## AlB2-type ScB2 (P6/mmm), (11-20) surface, 4.7 Å film
DFT (PBEsol) results
surface formation energy: 3.3 J m-2

## rutile TiO2 (P42/mnm), (100) surface, 4.6 Å film
MACE-MPA-0+D3(BJ) (machine-learned potential) results
surface formation energy: 1.0 J m-2
experiment: TiO2 (rutile, P42/mnm): mean surface energy 2.2 J/m² (anhydrous surface)

## In3Ag2 (P-3m1), (0001) surface plane, slab thickness = 5.8 Å
r²SCAN+D4 results
remark: doubtful: it includes the strain energy of another functional's geometry
surface formation energy: 0.6 J m-2

## Ga2Li3 (R-3m), (0001) surface plane, slab thickness = 4.6 Å
DFT-LDA results
remark: doubtful: it includes the strain energy of another functional's geometry
surface formation energy: 0.9 J m-2

## L12 PtFe3, (111) surface plane, slab thickness = 4.3 Å
DFT (PBEsol) results
remark: doubtful: it includes the strain energy of another functional's geometry
surface formation energy: 2.3 J m-2

## sodium niobate (R3c), (11-20) surface plane, slab thickness = 8.1 Å
DFT-LDA results
surface formation energy: 1.3 J m-2

## RuZrN2 (R-3m), (11-20) surface plane, slab thickness = 6.6 Å
DFT (PBEsol) results
surface formation energy: 2.9 J m-2

## zircon-type thorium silicate, (110) surface plane, slab thickness = 5.0 Å
r²SCAN+SOC results
remark: doubtful: it includes the strain energy of another functional's geometry
surface formation energy: 1.2 J m-2

## tetragonal hafnia, (100) surface plane, slab thickness = 9.0 Å
r2SCAN meta-GGA results
remark: doubtful: it includes the strain energy of another functional's geometry
surface formation energy: 1.8 J m-2

## sphalerite zinc selenide, (110) surface plane, slab thickness = 8.0 Å
revPBE+D3(BJ) results
remark: doubtful: it includes the strain energy of another functional's geometry
surface formation energy: 0.7 J m-2
experiment: surface energy 0.6 J/m² ((110) face, fracture energy, fracture experiments)

## dinickel boride (I4/mcm), (101) surface plane, slab thickness = 6.5 Å
DFT (PBE) results
surface formation energy: 2.2 J m-2

## RuAg (P-6m2), (11-20) surface plane, slab thickness = 6.7 Å
RPBE results
remark: doubtful: it includes the strain energy of another functional's geometry
surface formation energy: 1.0 J m-2